compound  symmetry  system  functional  remark  result
Cs₂MgI₄  I4/mmm, #139  -  GGA-PBEsol  without LO-TO splitting  highest-frequency Γ mode without LO–TO splitting 190 cm^-1
Ca₂YGa₆(10-10)  P6/mmm, #191  6.3 Å thick layer  r²SCAN  doubtful: it includes the strain energy of another functional's geometry  surface energy per unit area 1.03 J/m^2
BaPd₅Au₇  Imm2, #44  substitutional Pt on the Pd site (next to 7 Au and 3 Pd), 20% Pt doping  r2SCAN+SOC  -  DOS near EF (about ±0.4 eV) 0.488 states/eV per atom
PdAl₄Si(110)  I4₁/amd, #141  10.5 Å thick layer  r²SCAN  doubtful  DOS near EF (about ±0.2 eV) 0.323 states/eV per atom
Sr₂Bi₂O₂Se₃  C2/m, #12  substitutional P on the Se site (10-fold site), 1-in-9 replacement  r²SCAN  -  substitution energy E_sub 2.18 eV
ordered InP₀.₈Sb₀.₂  I-4m2, #119  -  MACE-MPA-0 (machine-learned potential)  -  C44 32.27 GPa; isotropic Poisson ratio (VRH) 0.324; Vickers hardness (empirical model) 3.651 GPa
Ti₃Au₄  I4/mmm, #139  -  GGA-PBEsol  -  lowest Γ-point phonon frequency excluding acoustic modes (imaginary reported as negative) 63.24 cm^-1
RhPtCu₂  P4/mmm, #123  neutral Cu vacancy, 32-atom simulation cell  GGA-PBEsol  -  DOS near EF (about ±0.4 eV) 1.391 states/eV per atom
W₂Fe₃Si  P6₃/mmc, #194  -  r²SCAN  doubtful; without LO-TO splitting  highest-frequency Γ mode without LO–TO splitting 484 cm^-1
ordered Mg₀.₅Cd₀.₂₅Zn₀.₂₅O  Cm, #8  -  r2SCAN+rVV10  doubtful: it includes the strain energy of another functional's geometry  E_form -2.13 eV/atom
CrFeNi₁₄  P4/mmm, #123  substitutional Pd on the Ni site (site 1 of 5), 1-in-28 replacement  r²SCAN  -  DOS near EF (about ±0.4 eV) 1.079 states/eV per atom; spin polarization around the Fermi energy -43.66 %; total spin magnetic moment of the cell 30.97 μB; highest spin moment of any atom 3.201 μB
Zr₃V₂C₅  C2/m, #12  neutral C vacancy (next to 1 V and 5 Zr), 30-atom simulation cell  EV93  -  DOS near EF (about ±0.4 eV) 0.386 states/eV per atom
ordered Ga₀.₈Al₀.₂As₀.₂Sb₀.₈(010)  Cm, #8  6.4 Å thick layer  PET-OMat-S+D3(BJ) (machine-learned potential)  -  surface energy per unit area 0.71 J/m^2
PuCoC₂(010)  Amm2, #38  9.0 Å thick layer  GGA-PBEsol  doubtful  mean distance to the closest neighbouring atom 1.797 Å; extent of the slab's atomic coordinates along the surface normal 7.910 Å; smallest interatomic separation 1.355 Å
V₆Ge₂P  P31m, #157  neutral Ge antisite on the vanadium site (13-fold site), 27-atom simulation cell  r²SCAN  -  avg. 1NN radial relaxation around the defect (+ outward, − inward) 0.003 Å; largest displacement of a host atom 0.239 Å
zinc-blende beryllium polonide(110)  -  8.2 Å thick layer  LAK  -  IP 4.85 eV
GdCo₂B₂  I4/mmm, #139  -  PBEsol+SOC  -  theoretical bandgap 0.00 eV
PdAu  C2/m, #12  neutral H in an interstitial position, 36-atom simulation cell  r²SCAN  doubtful: the average over energy may be far from the value at the Fermi level itself, and can even change the other way  DOS near EF (about ±0.4 eV) 0.741 states/eV per atom
Na₂TlPS₄  I-42m, #121  -  DFT-LDA  doubtful: it includes the strain energy of another functional's geometry  E_form -0.79 eV/atom
LaYCu₂O₄(11-20)  P-3m1, #164  7.3 Å thick layer  HSE  -  theoretical bandgap 3.47 eV
VS (vanadium monosulfide)  P-6m2, #187  -  optB86b-vdW  -  DOS near EF (about ±0.4 eV) 0.727 states/eV per atom
Ca₃Au₈Si₃  P-1, #2  neutral Si antisite on the Au site (site 4 of 4), 28-site supercell, all Δμ = 0 relative to the elemental phases  HSE  doubtful: it includes the strain energy of another functional's geometry  E_f 0.90 eV
MgY₃Pd₄  P4/mmm, #123  neutral Y antisite on the Mg site, 32-atom simulation cell  r²SCAN  -  avg. 1NN radial relaxation around the defect (+ outward, − inward) 0.019 Å; largest displacement of a host atom 0.083 Å
Bi₅Sb₇(010)  Cm, #8  19.9 Å thick layer  HSE  -  theoretical min. direct gap 0.551 eV
AuAgIn  I4mm, #107  substitutional Mg on the In site, 11.1% Mg doping  GGA-PBEsol  -  unit-cell edge length a 3.525 Å; c lattice constant 8.864 Å; per-atom volume change ΔV/V0 -0.790 %
Ti₄SnC₂Se  P-6m2, #187  -  DFT-LDA  -  DOS near EF (about ±0.2 eV) 0.451 states/eV per atom
InSiTe3  C2/m  sheet, 1 layer  TM  doubtful: it includes the strain energy of another functional's geometry  E_form -0.20 eV/atom
MgCd2SSe2  Immm  -  HSE  -  E_form -0.86 eV/atom
TiFeIrGa  F-43m  -  MACE-MPA-0 (machine-learned potential)  without LO-TO splitting  highest-frequency Γ mode without LO–TO splitting 225 cm^-1
Zr₈In₂C₃N₃  P-3m1, #164  neutral In vacancy, 48-atom simulation cell  MS-PBEl  -  DOS near EF (about ±0.4 eV) 0.336 states/eV per atom
Ge₃As₂P  C2/m, #12  neutral Ge vacancy (next to 3 As and 1 Ge), 36-site supercell, all Δμ = 0 relative to the elemental phases  r²SCAN  doubtful: it includes the strain energy of another functional's geometry  E_f 2.74 eV
ZrSnTe₄  Cmc2₁, #36  two-dimensional structure, 1L  PET-MAD-S 1.6+D3(BJ) (machine-learned potential)  -  E_form -0.57 eV/atom